DFT results

Within r2SCAN with HSE06 band edges, F_O in SrTiO3 [No. 74] (Wyckoff position 8g (0.25, 0.51, 0.25), chemical potential limit giving the lowest defect formation energy) (remark: By its imaginary polar vibration the perfect crystal would distort at 0 K, and these numbers are for the undistorted form) is found to have a defect formation enthalpy with the Fermi energy at midgap of -1.55 eV.
Within r2SCAN with HSE06 band edges, Vac_O in pseudowollastonite-type BaGeO3 (8f (0.22, 0.41, 0.39)) (remark: further charges may be stable) is found to have a no. of unpaired electrons for defect charge +2 of 0.00, a no. of unpaired electrons for defect charge +1 of 1 and a no. of unpaired electrons for defect charge 0 of 0.00.
Within r2SCAN+rVV10 with HSE06 band edges, Vac_Mg in Mg2CdSeS2 [No. 36] (remark: further charges may be stable) is found to have a no. of unpaired electrons for defect charge +4 of 0.00, a no. of unpaired electrons for defect charge +2 of 0.00, a no. of unpaired electrons for defect charge -1 of 1 and a no. of unpaired electrons for defect charge -2 of 0.00.
Within r2SCAN with HSE06 band edges, Vac_O in Pb4O(BO3)(PO4) [No. 14] (Wyck. 4e, frac. coords 0.21 0.72 0.16, defect's lowest-energy growth limit) (remark: further charges may be stable) is found to have a defect formation energy at the valence band maximum (q = +2) of -3.27 eV, a defect formation energy at the valence band maximum (q = +1) of -0.97 eV and a defect formation energy at the valence band maximum (q = 0) of 1.18 eV.
Within r2SCAN, neutral Vac_As in SrFe2As2 [No. 139] (As-rich limit) is found to have a formation energy before geometry optimization of 3.59 eV and a net magnetic moment change Δμ of 0.0 μB.
The random-alloy phase of Th0.75Zr0.25Ge2 [No. 63] was studied in r2SCAN, where its E_form equals -0.6 eV per atom.
The (001) surface of Sc5SiS5 [No. 12] (top layer S, then ScS) was studied in r2SCAN, where its vacuum work function equals 5.6 eV.
Within r2SCAN+rVV10 with HSE06 band edges, Vac_Ti in Li3TlTiS4 [No. 215] (under the most favorable growth conditions for the defect) (remark: further charges may be stable) is found to have a defect formation energy at the valence band maximum (q = +2) of -1.43 eV, a defect formation energy at the valence band maximum (q = +1) of 0.03 eV, a defect formation energy at the valence band maximum (q = 0) of 1.57 eV, a defect formation energy at the valence band maximum (q = -1) of 4.15 eV, a defect formation energy at the valence band maximum (q = -2) of 6.39 eV and a defect formation energy at the valence band maximum (q = -4) of 13.09 eV.
Within r2SCAN, the (101) surface of CaZnO2 [No. 62] (top layer Zn, then O) is found to have an outward shift δz of outer Zn atoms with respect to mid-slab of -0.30 Å.
Within r2SCAN, the (101) surface of Hf2Pd2InBi [No. 122] (top layer half a layer of Pd, then HfBi, Pd and HfIn) is found to have an isotropic surface stress f (tensile positive) of 1.5 N/m.
Vac_K in K2TiO3 [No. 63] was studied in r2SCAN with HSE06 band edges (remark: further charges may be stable), where its (0/-1) acceptor level above the valence band equals 0.98 eV and its (0/-1) acceptor level below the conduction band equals 4.21 eV.
Cl on O's site in AgIn(SO4)2 [C2/m] (site 4i at 0.27 0 0.11) was studied in r2SCAN with HSE06 band edges, where its (+1/-1) transition level above the valence band equals 2.09 eV and its (+1/-1) transition level below the conduction band equals 2.22 eV.
The (111) surface of Heusler LiRhGa2 (top layer Li, then Ga and, on the other side, top layer Ga, then Rh) was studied in r2SCAN, where its avg. surface energy γ_s equals 1.00 J/m2 and its mean tensile surface stress τ (in-plane average) equals 1.8 N/m.
N_O in Cd3O2S [No. 9] (on the 4a site, fractional coordinates 0.41, 0.26, 0.64) was studied in HSE06 (remark: further charges may be stable), where its (+1/0) donor level above the valence band equals 0.03 eV and its (+1/0) donor level below the conduction band equals 1.11 eV.
A dilute Ta solute in ε1-Cu3Ge [Pmmn] was studied in r2SCAN (remark: it replaces Cu), where its ΔH_sol at saturation equals 1.45 eV and its volume change equals 9.0 Å³ per solute atom.
Within HSE06, Ge_i migration in CdTe (q=+2) (remark: this method missed its lab check) is found to have a migration energy for three-dimensional diffusion of 0.98 eV.
Within r2SCAN, the (110) surface of YB4 [No. 127] (top layer B, then 2 B) is found to have a vacuum work function of 4.8 eV. Measurements on YB4 (phase not stated) find a work function of 3.2 eV (1530 to 1890 K, Richardson value, powder cathode on Ta after conditioning, thermionic emission).
Within r2SCAN with HSE06 band edges, Mg on Sc's site in ScAl7N8 [Cm] (remark: further charges may be stable) is found to have a (0/-1) acceptor level above the valence band of 1.22 eV and a (0/-1) acceptor level below the conduction band of 4.13 eV.
Within r2SCAN, the (100) surface of SrNb5Se8 [No. 12] (top layer 0.5 Se (out of 2 Se), then SrNb, 2 Se and Nb) is found to have a vacuum work function of 3.5 eV.
F on O's site in Bi2OS2 [P4/nmm] was studied in DD-RSH-CAM, where its (+1/0) donor level above the valence band equals 1.17 eV and its (+1/0) donor level below the conduction band equals 0.00 eV.
Within HSE06, the N_O–Vac_O complex in ZnO is found to have a metastable (+1/0) donor level above the valence band of 2.32 eV, a metastable (+1/0) donor level below the conduction band of 0.21 eV, a metastable (0/-1) acceptor level above the valence band of 1.92 eV and a metastable (0/-1) acceptor level below the conduction band of 0.61 eV.
Within r2SCAN, neutral Vac_O in BaSr2GaO4F [No. 140] (O-rich limit) is found to have a formation enthalpy of 5.2 eV.
Within HSE06, the (011) surface of La2Ni2O5 [No. 15] (top layer O, then 2 O, from the bulk band edges) is found to have an electron affinity of 2.4 eV.
Within r2SCAN with HSE06 band edges, dysprosium-site vanadium in Dy2OS2 [No. 14] (Wyck. 4e, frac. coords 0.08 0.14 0.32, defect's lowest-energy growth limit) is found to have a defect formation enthalpy with the Fermi energy at midgap of 1.36 eV.
A random alloy of Zr0.625Ti0.375O2 [P21/c] was studied in HSE06, where its calculated VBM–CBM gap equals 4.4 eV.
Within r2SCAN, the Y_Al–Y_Al complex in AlN is found to have a binding energy E_b for (Y_Al-Y_Al)⁺¹ formed from Y_Al⁰ + Y_Al⁺¹ (energy released on pairing) of -0.08 eV and a binding energy E_b for (Y_Al-Y_Al)⁰ formed from Y_Al⁰ + Y_Al⁰ (energy released on pairing) of -0.14 eV.
The (10-1) surface of double perovskite Sr2YIrO6 [No. 14] (top layer O, then O and O) was studied in r2SCAN, where its on-site magnetic moment μ of the outermost Ir atoms equals 0.74 μB.
Neutral Vac_Ge in Sc4Rh7Ge6 [No. 229] (Ge-rich limit) was studied in r2SCAN, where its formation energy before geometry optimization equals 3.23 eV and its net magnetic moment change Δμ equals 0.0 μB.
The (110) surface of A15 V3Sb (top layer half a layer of Sb, then V) was studied in r2SCAN, where its isotropic surface stress f (tensile positive) equals 3.7 N/m.
Within HSE06, H_i in orthorhombic PdS2 is found to have a (+1/-1) transition level above the valence band of 0.43 eV and a (+1/-1) transition level below the conduction band of 0.43 eV.
La_Ca in ordered Ba1.5Ca0.5Si [No. 72] (under the most favorable growth conditions for the defect) was studied in r2SCAN with HSE06 band edges (remark: further charges may be stable), where its defect formation energy at the valence band maximum (q = +1) equals -0.27 eV and its defect formation energy at the valence band maximum (q = 0) equals 0.07 eV.
The random-alloy phase of Sr2V0.375Sn0.625O4 [No. 139] was studied in r2SCAN+U, where its energy of mixing equals 6.2 meV atom⁻¹, its mixing enthalpy interaction parameter equals 0.186 eV per shared site, its net spin magnetic moment per atom equals 0.00 μ_B/atom, its volumetric mass density equals 5.51 g/cm3 and its volume in excess of the Vegard's law prediction equals 0.3 %.